First-principles data

Compound & Symmetry & Case & Method & Remark & Result \\
\hline
Cu2Ru3TaTi4 & R3m & - & optPBE-vdW & - & density of states within about 0.2 eV of the Fermi level 0.652 states/eV per atom \\
IrRh2Pt & P4/mmm & (110) surface, 7.6 Å film & LDA & - & density of states within about 0.2 eV of the Fermi level 1.501 states/eV per atom \\
(100)-oriented NiFeHf6 surface & I4/mmm & 4.5 Å thick layer & r2SCAN & - & density of states within about 0.2 eV of the Fermi level 1.081 states/eV per atom \\
Hf3Rh2PdGaAl2 & Amm2 & (010) surface, 18.6 Å film & PBEsol & - & density of states within about 0.2 eV of the Fermi level 0.643 states/eV per atom \\
(311)-oriented L12 Rh3V surface & - & 5.7 Å thick layer & HSE06 & - & density of states within about 0.2 eV of the Fermi level 0.678 states/eV per atom \\
(11-20)-oriented Al2ZnAu2La surface & P-3m1 & 6.6 Å thick layer & WC & - & density of states within about 0.2 eV of the Fermi level 0.656 states/eV per atom \\
(110)-oriented InCuAuHf surface & F-43m & 9.2 Å thick layer & r2SCAN+SOC & - & density of states within about 0.2 eV of the Fermi level 0.439 states/eV per atom \\
U2TlSe6 & Immm & (100) surface, 3.9 Å film & PBEsol & - & density of states within about 0.2 eV of the Fermi level 1.175 states/eV per atom; spin polarisation near the Fermi level 82.83 %; largest spin moment on one atom 1.911 μB \\
Hf2Au3 & - & (110) film, about 7 Å thick & PBEsol & - & density of states within about 0.2 eV of the Fermi level 0.882 states/eV per atom \\
(100)-oriented AlCuLaSi2 surface & I-4m2 & 6.1 Å thick layer & HSEsol & - & density of states within about 0.2 eV of the Fermi level 0.472 states/eV per atom \\
Ag8Al & I4/mmm & (001) surface, 8.1 Å film & PBEsol & doubtful: the k-mesh, or the interpolation on it, may be too coarse & density of states within about 0.2 eV of the Fermi level 0.392 states/eV per atom \\
(11-20)-oriented In6Pd2Rh surface & P-3m1 & 6.7 Å thick layer & MGGAC & doubtful & density of states within about 0.2 eV of the Fermi level 0.494 states/eV per atom \\
(001)-oriented Ti3B3N surface & Cmcm & 7.5 Å thick layer & HISS & - & density of states within about 0.2 eV of the Fermi level 0.326 states/eV per atom \\
(101)-oriented AlRu3Ta2 surface & P4/mmm & 11.8 Å thick layer & HSE06 & - & density of states within about 0.2 eV of the Fermi level 0.289 states/eV per atom \\
(110)-oriented InPdPtZr surface & F-43m & 9.3 Å thick layer & r2SCAN & - & density of states within about 0.2 eV of the Fermi level 0.611 states/eV per atom \\
SnAs & I4mm & (100) surface, 9.9 Å film & rMGGAC & - & density of states within about 0.2 eV of the Fermi level 0.614 states/eV per atom \\
(110)-oriented CuNiRu2 surface & P4/mmm & 9.0 Å thick layer & HSE06 & - & density of states within about 0.2 eV of the Fermi level 0.924 states/eV per atom \\
AlCu4 & I4/m & - & PBEsol & - & density of states within about 0.2 eV of the Fermi level 0.296 states/eV per atom \\
(11-20)-oriented SnAuHf4N2 surface & P-6m2 & 4.8 Å thick layer & r2SCAN & - & density of states within about 0.2 eV of the Fermi level 0.581 states/eV per atom \\
CuNb2 & I4/mcm & - & v2-sregTM & - & density of states within about 0.2 eV of the Fermi level 0.888 states/eV per atom \\
(010)-oriented AuBa2Se surface & Pmmn & 13.1 Å thick layer & LDA & - & density of states within about 0.2 eV of the Fermi level 0.629 states/eV per atom \\
Ga2AuBa & - & (001) slab, ~14 Å thick, indexed on the ordered crystal's axes & optB88-vdW & - & density of states within about 0.2 eV of the Fermi level 0.559 states/eV per atom \\
SrWGaO5 & C2/c & (110) surface, 10.3 Å film & HSE06 & - & density of states within about 0.2 eV of the Fermi level 0.166 states/eV per atom \\
WNbSSe3 & Pmn2_1 & 2D form, 2-layer & rVV10 & - & density of states within about 0.2 eV of the Fermi level 0.484 states/eV per atom \\
PdTeI2 & P2_1/m & - & TM & doubtful: this method may have relaxed the cell to another structure than the given one & density of states within about 0.2 eV of the Fermi level 0.088 states/eV per atom \\
(10-10)-oriented WV2B6 surface & P6/mmm & 4.5 Å thick layer & PBEsol & doubtful & density of states within about 0.2 eV of the Fermi level 0.323 states/eV per atom \\
Pd3W & - & (100) slab, ~9 Å slab cut parallel to the {0001} planes of the hexagonal parent structure & HSE12s & - & density of states within about 0.2 eV of the Fermi level 0.617 states/eV per atom \\
(110)-oriented AlWTaTi surface & F-43m & 9.0 Å thick layer & rMS-RPBEl & - & density of states within about 0.2 eV of the Fermi level 0.610 states/eV per atom \\
(10-11)-oriented GaIn2Sr4 surface & R-3m & 14.3 Å thick layer & BEEF-vdW & - & density of states within about 0.2 eV of the Fermi level 1.026 states/eV per atom \\
Nb2ZrN & P4/nmm & - & MS0 & - & density of states within about 0.2 eV of the Fermi level 0.675 states/eV per atom \\
ordered Ta1.5Nb0.5Mn & - & (110) slab, approximately 9 Å thick, {110} in cubic notation & r2SCAN & - & density of states within about 0.2 eV of the Fermi level 0.944 states/eV per atom \\
MoV2S6 & C2/m & - & HSE12s & - & density of states within about 0.2 eV of the Fermi level 0.223 states/eV per atom \\